MgO3Si (No. 12); DD-RSH-CAM; calculated excess of the least direct gap over the band gap by DD-RSH-CAM 0.30 eV
AlO4P (No. 4); DD-RSH-CAM; calculated excess of the least direct gap over the band gap by DD-RSH-CAM 0.00 eV
potassium oxide K2O (No. 136); DD-RSH-CAM; calculated excess of the least direct gap over the band gap by DD-RSH-CAM 0.09 eV
MgSe (I4/mcm); DD-RSH-CAM with spin-orbit coupling; calculated excess of the least direct gap over the band gap by DD-RSH-CAM 0.16 eV
magnesium sulfide MgS (No. 140); DD-RSH-CAM; calculated excess of the least direct gap over the band gap by DD-RSH-CAM 0.00 eV
NbO2F (Imma); DD-RSH-CAM with spin-orbit coupling; calculated excess of the least direct gap over the band gap by DD-RSH-CAM 0.00 eV
larnite (Ca2O4Si); DD-RSH-CAM; calculated excess of the least direct gap over the band gap by DD-RSH-CAM 0.00 eV